Simulation summary

The 121Sb nuclear gamma resonance (NGR) spectrum of Zr$_3$TiSb$_4$ (R3, No. 146) was studied in r2SCAN, where its mean IS (vs. InSb) equals 0.87 mm/s.